crystal & symmetry & system & method & remark & formation energy E_f [eV] \\
\hline
Cs2Te3 & Immm & point defect Cs_i^{0}, Cs-rich case, periodic cell with 35 atoms & HSE & doubtful: it includes the strain energy of another functional's geometry & 0.60 \\
AgAlSnSe4 & Imma & neutral Sn vacancy, 28-atom cell, from the pure elements & HSE & doubtful: it includes the strain energy of another functional's geometry & 4.97 \\
Y2Pt3AgGe4 & P-4m2 & point defect V_Pt^{0} (4-fold site), 30-atom cell, μi = μi(pure element) & HSE & doubtful: it includes the strain energy of another functional's geometry & 2.27 \\
BaInTeO6 & P312 & neutral O vacancy, 27-atom cell, from the pure elements & optPBE-vdW & - & -0.36 \\
Ta2VW3 & P4/mmm & neutral O interstitial, 24-atom cell, from the pure elements & r²SCAN & doubtful & -0.76 \\
ordered MoP0.75As1.25 & Cm & point defect O_i^{0}, 36-atom cell, μi = μi(pure element) & vdW-DF2 & doubtful: it includes the strain energy of another functional's geometry & -0.67 \\
In3Ga5P2As6 & C2 & neutral Ga-on-In antisite (next to 3 As and 1 P), 32-atom cell, from the pure elements & GGA-PBEsol & - & -0.30 \\
Cs2NaAlF6 & Fm-3m & point defect V_F^{0}, 40-atom cell, μi = μi(pure element) & r²SCAN & - & 6.99 \\
NaInGe & F-43m & point defect Ge_i^{0}, 24-atom cell, μi = μi(pure element) & MACE-MPA-0 (machine-learned potential) & - & 1.07 \\
Ba2ThCu2Se5 & C2/m & point defect V_Cu^{0}, 30-atom cell, μi = μi(pure element) & r²SCAN & - & 0.69 \\
La2Y3LuO9 & P3m1 & point defect H_i^{0}, 45-atom cell, μi = μi(pure element) & MACE-MPA-0+D3(BJ) (machine-learned potential) & - & 0.08 \\
Sc6Ag5Bi & Immm & point defect V_Ag^{0} (site 3 of 3), 24-atom cell, μi = μi(pure element) & r²SCAN & - & 1.26 \\